{"compound": "Ga3PAs2", "space_group": "Imm2", "system": "(010) surface, 17.8 Å film", "method": "GGA-PBEsol", "ionization potential (IP) [eV]": 5.0}
{"compound": "chalcopyrite CGSe(110) surface", "space_group": "I-42d", "system": "film thickness 6.0 Å", "method": "rev-vdW-DF2", "ionization potential (IP) [eV]": 5.4}